* Mg2ZnO3(001) (space group I4/mmm), thickness t = 19.0 Å: r2SCAN meta-GGA (remark: doubtful: it includes the strain energy of another functional's geometry) surface energy 1.1 J/m2
* rock-salt ZnO (space group Fm-3m), (110) surface, 13.8 Å film: MACE-MPA-0 (machine-learned potential) surface energy 1.4 J/m2
* MgZn(100) (space group Pmmn), thickness t = 4.7 Å: DFT (PBE) surface energy 0.7 J/m2
* BaSrCuO2Br (space group R3m), (11-20) surface, 4.1 Å film: DFT-LDA surface energy 0.6 J/m2